Computed values

## 4H-silicon carbide in P63mc, vanadium on the Si site paired with Mg on the Si site, 4H polytype, charge -2, spin 1/2, on the quasi-cubic site of Si and the quasi-cubic site of Si, about C1 symmetry, nucleus: V with 4 C at 1.85 to 2.01 Å, part of the defect and with the most spin
HSE06 results
remark: transition-metal guests' couplings missed their lab check; the orbital term is left out, and may be large
A_iso(⁵¹V): -70.3 MHz
b(⁵¹V) (A∥ = a + 2b): -92.0 MHz